Computed values

DFT-HSE06 gives orthorhombic TiVGe₄ (F222) a calculated band gap of 0.0 eV.
DFT-HSE06 gives trigonal Li₃YSc₂S₃Te₃ (P31m) (+1.6% (101̄0) biaxial strain, out-of-plane dimension fixed) a calculated band gap of 2.0 eV.